{"compound": "ordered Si0.5Ge0.5", "system": "N interstitial migration, ordered zinc-blende, q=-1", "method": "RPA+ on HSE06's orbitals", "remark": "The program warned of gap_may_close", "E_m (3D) [eV]": 1.14}
{"compound": "silver zinc vanadium oxide AgZnVO4", "space_group": "I-4, #82", "system": "H interstitial", "method": "r2SCAN with HSE06 band edges", "spectral width of the emission at T = 300 K (h⁺ capture, initial q = 0) [eV]": 0.61}
{"compound": "CaGe2", "space_group": "P63mc", "system": "(10-11) surface, ending in half a plane of Ca over Ge", "method": "r²SCAN", "mean surface excess energy per unit area [J m⁻²]": 0.88, "tensile surface stress averaged over both faces and all in-plane directions [N/m]": 0.5}
{"compound": "La2O2Se", "space_group": "P-3m1", "system": "interstitial H", "method": "DD-RSH-CAM", "ε(+/−) − E_v [eV]": 2.20, "E_c − ε(+/−) [eV]": 1.73}